Simulation summary

YBi2O4Cl (P4/mmm) | r²SCAN+rVV10 | highest ²⁰⁹Bi NQR frequency: 45.01 MHz